Computed values

crystal & symmetry & case & method & remark & result \\
\hline
Nb4VN5 & I4/mmm & - & MACE-MPA-0 (machine-learned potential) & - & shear modulus (VRH average) 88.85 GPa; polycrystalline Young's modulus (Hill) 240.1 GPa; elastic modulus C$_{11}$ 387.4 GPa; elastic modulus C$_{12}$ 287.3 GPa; elastic modulus C$_{13}$ 164.8 GPa; elastic modulus C$_{33}$ 424.3 GPa \\
HfF$_{2}$I$_{2}$ & Cmmm & +1.6% uniaxial strain along [100], other dimensions held & HSE06@PBE & - & computed E$_{g}$^dir 2.961 eV \\
AgH$_{2}$AlCO$_{5}$ & Imma & - & PBEsol+D3(BJ) & - & computed E$_{g}$^dir 2.673 eV \\
PtLi$_{2}$H$_{4}$ & I4/mmm & - & MACE-MPA-0+D3(BJ) (machine-learned potential) & - & elastic modulus C$_{44}$ 9.30 GPa; Hill-averaged Poisson ratio 0.312; speed of sound (longitudinal, polycrystalline) 3.315 km/s; isotropic aggregate V$_{S}$ 1.733 km/s; Debye characteristic temperature from elastic data 275.1 K \\
ordered AgTa$_{0.5}$Nb$_{0.5}$O$_{3}$ & R3 & - & MACE-MPA-0 (machine-learned potential) & - & average volume per atom 12.7 Å3/atom \\
Mg2Pb & Fm-3m & - & DFT-LDA & doubtful & DOS within ~0.2 eV of E$_{F}$ 0.084 states/eV per atom \\
InAlPBi & P3m1 & - & MACE-MPA-0 (machine-learned potential) & without LO-TO splitting & highest Γ-point phonon frequency 347 cm^-1 \\
orthorhombic magnesium germanium nitride & Pna2$_{1}$ & +1.5% biaxial strain in the (001) plane & DFT (PBEsol) & - & average volume per atom 12.0 Å3/atom \\
cubic perovskite potassium trifluoromanganate & - & - & BLYP & - & magnetization M 0.00 Bohr magnetons per atom \\
Mg3CdZn2O6 & P3m1 & at 2.5 GPa & DFT (PBEsol) & - & cell length a 3.028 Å; c lattice constant 14.96 Å; theoretical density 5.760 g/cm³; ⟨d$_{NN}$⟩ 2.125 Å; smallest first-neighbour distance of cadmium 2.304 Å; largest Cd–ligand distance in the first coordination shell 2.308 Å \\
CuLi$_{2}$Br$_{3}$ & P$\bar{3}$m1 & - & DFT (PBEsol) & - & computed E$_{g}$^dir 2.045 eV \\
InMnGdO$_{4}$ & I4mm & - & DFT (PBEsol) & - & magnetization M 1.47 Bohr magnetons per atom \\
Nb$_{3}$HfO$_{8}$ & Pmmm & - & MACE-MPA-0 (machine-learned potential) & - & average volume per atom 12.4 Å3/atom \\
CdMg4O5 & I-4m2 & - & r2SCAN meta-GGA & doubtful & hole eff. mass (directional harmonic avg.) 1.638 m₀ \\
InBP$_{2}$ & C2/m & - & DFT (PBEsol) & - & enthalpy of formation -0.04 eV atom⁻¹ \\
In$_{2}$ScYN$_{4}$ & R$\bar{3}$m & -3% uniaxial strain along [11-20] & DFT (PBEsol) & - & ΔE vs. the undeformed cell 10.89 meV atom⁻¹; uniaxial stress (tension positive) -9.455 GPa \\
Li2Mg2CS & P4mm & - & PET-MAD-S 1.6 (machine-learned potential) & - & minimum optical phonon frequency ω$_{min}$ at the Γ point (imaginary modes negative) -144.6 cm^-1 \\
AgInO & C2/c & - & DFT (PBEsol) & without LO-TO splitting & highest Γ-point phonon frequency 440 cm^-1 \\
TiAl$_{2}$MgO$_{6}$ & P4/mmm & - & AM05 & doubtful: it includes the strain energy of another functional's geometry & enthalpy of formation -2.51 eV atom⁻¹ \\
CdAs & Pbca & - & LAK & - & computed energy gap 0.71 eV \\
ordered W$_{0.75}$Mo$_{0.25}$Se$_{2}$ & Cmcm & - & LAK & - & computed energy gap 1.03 eV \\
Mn$_{2}$Gd & F$\bar{4}$3m & - & DFT (PBEsol) & not the ground state & enthalpy of formation 0.16 eV atom⁻¹ \\
AgRbI$_{2}$ & P$\bar{3}$m1 & at 4 GPa & DFT (PBEsol) & - & volume change -11.79 % \\
Mn8AgO13 & R-3 & - & PBE+U & - & enthalpy of formation -1.79 eV atom⁻¹ \\
Ta5AlSiC3 & R3m & - & SevenNet-l3i5 (machine-learned potential) & - & average volume per atom 13.6 Å3/atom \\
SnGe & P63mc & +0.8% uniaxial strain along [11-20] & GFN1-xTB (tight binding) & - & ΔE vs. the undeformed cell 0.368 meV atom⁻¹; uniaxial stress (tension positive) 0.532 GPa \\
NiPtSi & P6$_{3}$/mmc & at 5 GPa & WC & - & DOS at E$_{F}$ 0.516 states/eV per atom \\
Mg2CaHgO4 & R3m & at 5 GPa & PBE+D3(BJ) & - & cell length a 3.152 Å; c lattice constant 31.55 Å; theoretical density 6.481 g/cm³; ⟨d$_{NN}$⟩ 2.203 Å; smallest first-neighbour distance of oxygen 2.107 Å; largest O–ligand distance in the first coordination shell 2.405 Å \\
ordered W$_{0.5}$Mo$_{0.5}$N & Pmc2$_{1}$ & -0.8% biaxial strain in the (010) plane & DFT (PBEsol) & - & computed energy gap 0.00 eV \\
ordered AlP$_{0.6}$As$_{0.4}$ & I$\bar{4}$m2 & - & DFT (PBE) & - & cell length a 3.959 Å; c lattice constant 27.94 Å; theoretical density 2.865 g/cm³; ⟨d$_{NN}$⟩ 2.417 Å \\
Ni$_{4}$PtFe & P3m1 & +0.5% biaxial strain in the (0001) plane & DFT (PBEsol) & - & magnetization M 0.89 Bohr magnetons per atom \\
Sn4Ge2Se3Te3 & P2/m & - & PET-MAD-S 1.6 (machine-learned potential) & - & shear modulus (VRH average) 26.79 GPa; polycrystalline Young's modulus (Hill) 67.18 GPa; Hill-averaged Poisson ratio 0.254; speed of sound (longitudinal, polycrystalline) 3.655 km/s; isotropic aggregate V$_{S}$ 2.099 km/s; Debye characteristic temperature from elastic data 228.0 K \\